DFT results

Formula, Functional, Minimum bond length from adsorbed-species carbon to surface ruthenium [Å], C-C bond length of the adsorbed species [Å], Intra-adsorbate C–H bond length [Å]
CH2C adsorbed on Ru(0001), rev-vdW-DF2, 2.01, 1.41, 1.09